Computed values

| compound | symmetry | method | width of the photon-energy range with hyperbolic dispersion [eV] | average interband contribution to Im(ε) in the 800–2500 nm range |
|---|---|---|---|---|
| SrCu3S3 | R-3 | r2SCAN | 0.46 | 4.2 |